Calculated properties

Q: What does PBE give for a tin dopant on an indium site (site 2 of 2) in copper indium aluminum oxide (CuIn2Al3O8) (space group P1) (1/4 substitution)?
A: The a is 3.284 Å, the b lattice parameter is 5.834 Å, the c lattice constant is 8.685 Å, the ⟨dNN⟩ (dopant site, 6-fold coordination) is 2.152 Å and the atomic volume change ΔΩ/Ω0 is 1.608 %.

Q: What does r2SCAN give for an arsenic dopant on a silicon site (site 1 of 6) in barium lanthanum gold silicide (BaLaAuSi3) (space group Amm2) (1/12 substitution)?
A: The a is 4.286 Å, the b lattice parameter is 9.267 Å, the c lattice constant is 14.78 Å, the ⟨dNN⟩ (dopant site, 3-fold coordination) is 2.627 Å and the atomic volume change ΔΩ/Ω0 is 0.431 %.

Q: What does PBEsol give for a nitrogen dopant on an oxygen site in Ti2CO (space group R-3m) (1/7 substitution)?
A: The a is 3.005 Å, the c lattice constant is 14.97 Å, the ⟨dNN⟩ (dopant site, 6-fold coordination) is 2.137 Å and the atomic volume change ΔΩ/Ω0 is -0.313 %.

Task: estimate the PBEsol result for an yttrium dopant on a lanthanum site in intermetallic LaAu (space group Cmcm) (25% Y-doped, under -0.5% (001) epitaxial strain).
Answer: a 3.912 Å, b lattice parameter 11.31 Å, c lattice constant 4.673 Å, ⟨dNN⟩ (dopant site, 7-fold coordination) 3.114 Å and atomic volume change ΔΩ/Ω0 -2.489 %

Q: What does PBE give for a cadmium dopant on an indium site in indium gallium aluminum antimonide (InGaAlSb3) (space group P3m1) (biaxially strained by +1% in the ordered crystal's own (0001) plane, 1 out of 4)?
A: The a is 4.548 Å, the c lattice constant is 10.98 Å, the ⟨dNN⟩ (dopant site, 4-fold coordination) is 2.819 Å and the atomic volume change ΔΩ/Ω0 is 0.216 %.

Q: What does PBE give for V substituting for Mo in MoCr2Si6 (space group C222) (1 in 4)?
A: The a is 4.506 Å, the b lattice parameter is 7.759 Å, the c lattice constant is 6.422 Å, the ⟨dNN⟩ (dopant site, 10-fold coordination) is 2.540 Å and the atomic volume change ΔΩ/Ω0 is -0.614 %.

Q: What does PBEsol give for an oxygen dopant on a sulfur site in tantalum indium sulfide (TaInS2) (space group P3m1) (1/18 substitution)?
A: The a is 3.254 Å, the c lattice constant is 8.703 Å, the ⟨dNN⟩ (dopant site, 3-fold coordination) is 2.090 Å and the atomic volume change ΔΩ/Ω0 is -1.247 %.

Q: What does PBEsol give for Br substituting for S (site 1 of 3) in Rb2GeS3 (space group C2/m) (16.7% Br)?
A: The a is 13.72 Å, the b lattice parameter is 6.822 Å, the c lattice constant is 10.06 Å, the average distance from the dopant site to its nearest neighbor is 2.903 Å and the atomic volume change ΔΩ/Ω0 is 4.651 %.